Simulation summary

CsCl-type AlCo, using the CoFe cell parameters / DFT (LDA) / electronic DOS in a window of about ±0.2 eV centered on the Fermi energy 0.389 states/eV per atom / mean carrier speed at the Fermi energy 3.075 10⁵ m/s / highest spin moment of any atom 0.000 Bohr magnetons